HSE06 + SOC predicts that hole transport in tetragonal Ag2InGaSe4 (space group No. 82) has a maximum S²σ/τ at 300 K of 7.6 ×10¹⁰ W/(m K² s), a maximum S²σ/τ at 600 K of 24 ×10¹⁰ W/(m K² s) and a maximum S²σ/τ at 900 K of 41 ×10¹⁰ W/(m K² s).